the cubic technetium germanide TcGe(221) surface (space group P2₁3) was studied in r2SCAN meta-GGA, where its surface energy equals 2.00 J/m2.

hexagonal Ti₁₂Ta₆Sn₅C₁₂Sb₄ (space group P6̄2m) was studied in r2SCAN meta-GGA, where its shear modulus equals 50 GPa and its Young's modulus equals 132 GPa.

cubic manganese aluminum carbide Mn₃AlC (space group Pm3̄m) was studied in r2SCAN meta-GGA, where its shear modulus equals 78 GPa and its Young's modulus equals 192 GPa.

Within r²SCAN, against HSE06's band edges, Cu at an interstitial site (Cuᵢ) in orthorhombic ordered Sc₀.₂₅Al₀.₇₅N (space group Pmn2₁) is found to have a defect's donor level, below the conduction-band bottom of 0.92 eV, a defect's acceptor level, above the valence-band top of 4.46 eV and a defect's deepest level, from the nearer band edge of 0.97 eV.